We ran GGA-PBE on tetragonal Ag₂HgI₄ and found that its ΔE_f is -0.4 eV atom⁻¹.
When NbMoSe₄ (P6̄m2) is calculated with GGA-PBE (remark: doubtful: it includes the strain energy of another functional's geometry), the ΔE_f is -0.7 eV atom⁻¹.
When WGeC₂ (P3m1) is calculated with GGA-PBE (remark: doubtful: it includes the strain energy of another functional's geometry), the ΔE_f is 0.5 eV atom⁻¹.
We ran rVV10 on ordered W₀.₅Mo₀.₅Te₂ (Pmma) and found that its ΔE_f is -0.1 eV atom⁻¹.
When KNaGe₇ (P3m1) is calculated with r²SCAN+SOC (remark: doubtful: it includes the strain energy of another functional's geometry), the ΔE_f is 0.1 eV atom⁻¹.
We ran GGA-PBE on Sr2SnTiO6 (P4/mmm) and found that its ΔE_f is -2.6 eV atom⁻¹.
In experiments on CuSe (α, P63/mmc), the formation enthalpy is -39.5 kJ/mol, or -0.2047 eV/atom (298 K). We ran PET-MAD-S 1.6 (machine-learned potential) on CuSe (P6₃mc) and found that its ΔE_f is -0.2 eV atom⁻¹.
We ran GGA-PBEsol on ZrTaV₂Si₄ (Pmmm) and found that its ΔE_f is -0.4 eV atom⁻¹.
When NbSiC2 (P3m1) is calculated with GGA-PBEsol, the ΔE_f is 0.1 eV atom⁻¹.
We ran r2SCAN meta-GGA on TiTaRu₂ (Fm3̄m) and found that its ΔE_f is -0.6 eV atom⁻¹.
We ran PET-OMat-S (machine-learned potential) on Ge₂Sb₂Se₅ (Cm) and found that its ΔE_f is -0.2 eV atom⁻¹.
When Cs₃NbO₈ (I4̄2m) is calculated with SevenNet-0 (machine-learned potential), the ΔE_f is -1.4 eV atom⁻¹.
We ran GGA-PBE on ScInSn (F4̄3m) and found that its ΔE_f is 0.0 eV atom⁻¹.
Experimentally, AgInSe2 (I-42d) has a formation enthalpy of -241.8 kJ/mol. We ran GGA-PBEsol on chalcopyrite AgInSe₂ (I4̄2d) (remark: doubtful: it includes the strain energy of another functional's geometry) and found that its ΔE_f is -0.3 eV atom⁻¹.
When CrTaO₄ (Cmcm) is calculated with GGA-PBE, the ΔE_f is -2.3 eV atom⁻¹.
When CsSrWNbO6 (F-43m) is calculated with r2SCAN meta-GGA, the ΔE_f is -2.6 eV atom⁻¹.